DFT results

When Rb2P3 (space group Fmmm, #69) is calculated with perturbation theory for the dielectric response (r²SCAN), the optical dielectric constant entering the Fröhlich polaron model is 4.43.
We ran r²SCAN on Gd2S3-type Sc2O3 and found that its maximum directional lattice thermal conductivity at 300 K from the Boltzmann transport equation with r2SCAN is 6.36 W/mK, its phonon mean free path at 50% cumulative lattice thermal conductivity at 300 K (BTE, r2SCAN) is 3.1 nm, its average LTC at 300 K excluding isotope scattering, from r2SCAN Boltzmann transport calculations is 4.09 W/mK and its relative weight of four-phonon processes in the scattering of heat-conducting phonons at 300 K (r2SCAN Boltzmann transport) is 17 %.
We ran r²SCAN on In2UO6 (space group P-31m, #162) and found that its ΔH_f is -2.42 eV/atom.
When SrAlSnH (space group P3m1, #156) is calculated with r²SCAN+rVV10, the ρ is 4.41 g cm⁻³, the decomposition energy ΔE_d (compound minus competing phases) is -66 meV atom⁻¹ and the cohesive energy is 3.44 eV/atom.
When TiBF (space group P-3m1, #164) is calculated with r²SCAN+rVV10, for the best-conducting or the mean polarisation, the lowest plasmon resonance energy (max-conductivity or avg. polarization) is 5.50 eV.
We ran the Wannier-Mott model (on r²SCAN's masses and permittivity) on Zn5O4Cl2 (space group P-4m2, #115) and found that its Wannier exciton Bohr radius a_X is 8.4 Å and its E_b (Wannier-Mott) is 0.222 eV.
We ran r²SCAN on RbLiGeO3 (space group P21) and found that its ΔH_f is -1.97 eV/atom.
We ran r²SCAN, of the electrons alone, at long wavelengths on TlCuThTeSe2 (space group Cmcm) and found that its birefringence Δn is 0.312 and its refraction index is 2.820.
When BeF2 (space group I-43m) is calculated with r²SCAN+rVV10, the ρ is 1.70 g cm⁻³, the decomposition energy ΔE_d (compound minus competing phases) is 31 meV atom⁻¹ and the cohesive energy is 5.38 eV/atom. As measured, BeF2 (amorphous) has a density of 1.986 g/cm³ (298 K). As measured, BeF2 (phase not stated) has a cohesive energy of 5.13 eV per atom (heats of formation).
We ran r²SCAN on YbZnAlH (space group P4/nmm) and found that its volume per atom is 15.3 Å³ per atom.
When Zr2Ta3Al (space group R-3c) is calculated with r²SCAN with the coupling to phonons, the γ (r2SCAN) is 28.09 mJ/(mol K²).
When BeO (space group P42/mnm) (carriers: holes) is calculated with full matrix elements in PBEsol, on HSE06's bands, the hole mobility μ_h (full matrix elements) is 88 cm2/V·s.
When Tl3SI (space group R3c, #161) is calculated with r²SCAN+rVV10, the ΔH_f is -0.38 eV/atom.
When RbTl2Cr3O12 (space group C2/m) is calculated with r²SCAN+rVV10, the frequency of the lowest-lying optic mode at the zone centre is 3 1/cm and the highest optical phonon frequency for q → 0 including the nonanalytic term is 1027 1/cm.
We ran HSE on Sr3PbS4 (space group P4/mmm) and found that its calculated electronic band gap is 1.96 eV.
We ran PET-OMAD, Reuss's bound at 300 K (on a structure that the potential relaxed and DFT didn't) on BaZr(BO3)2 (space group R-3, #148) and found that its bulk modulus in the Reuss approximation at 300 K computed with a machine-learned force field is 71 GPa.